Formula, System, Method, Remark, "Strain-induced change in formation energy of the defect in charge state 0, most favourable orientation, (001) biaxial strain of -2% [meV]"
GaP, "Cd dopant on a Ga site complexed with a H interstitial defect, global-minimum configuration found for each charge state", HSE, it may have changed its form; not checked against measurements, 190